Q: What does DFT-r2SCAN give for Y/W co-doped tetragonal Hf₀.₅Zr₀.₅O₂ (P42/nmc) with 6.25% Y and 3.12% W on the cation sites (no applied stress, one SQS realization with cell contents Zr₁₅Hf₁₄Y₂WO₆₄) (remark: the same calculation in r2SCAN+rVV10 missed its lab check)?
A: The one third of the trace of the static dielectric tensor at fixed strain is 52.1, the lowest principal clamped static permittivity ε^S is 20.7, the intermediate principal static dielectric constant at constant strain is 56.9 and the greatest principal value of the static relative permittivity tensor at zero strain change is 78.6.

Q: What does DFT-PBEsol give for perovskite BaZrO3 with 1 N for O and 1 F for O in 8 formula units (lowest arrangement found, stress-free, space group Pmm2, pseudocubic axes a ≤ b ≤ c, single domain at 0 K and fixed strain) (remark: the same calculation in r2SCAN+rVV10 missed its lab check; its symmetry isn't settled)?
A: The avg. static dielectric constant κ is 51.7, the total (electronic + ionic) dielectric constant along a is 50.5, the static ε_r along b is 47.6 and the static ε_r along c is 56.9.